Simulation summary

crystal, space group, theory, states at the Fermi level [per eV per atom]
Ti6C5F, C2/m, r²SCAN, 0.32
Li3Ag2NpS6, C2/m, r²SCAN, 0.24